Computed values

## Zr2Co2FeNi (C2/m), on the lattice of Zr2Co2NiPd
MGGAC results
mean density of states in a window of roughly ±0.2 eV centred on E_F: 0.866 states/eV per atom
spin polarization near the Fermi level: -12.48 %
largest local magnetic moment (spin contribution): 2.721 μ_B